{"formula": "4H-SiC", "sg": "P63mc", "case": "Cl on C's site, 4H polytype, hexagonal (h) C site, charge +3", "xc": "r2SCAN + T-matrix", "remark": "not checked against measurements; the defect's scattering is probably a little low; a weak resonance can come from the cell's size", "resonant phonon-scattering frequency [THz]": 6.7}